We ran optPBE-vdW on the (11-20) surface of Cd4ZnSe5 (R3m) (6.3 Å film) and found that its ionization energy is 5.8 eV.